TiMoN2 (space group P-3m1) / PBEsol (remark: doubtful) / mean density of states in a window of roughly ±0.2 eV centred on E_F: 0.263 states/eV per atom
SbGaSeTe2 (space group R3m) / r2SCAN+rVV10 / mean density of states in a window of roughly ±0.2 eV centred on E_F: 0.137 states/eV per atom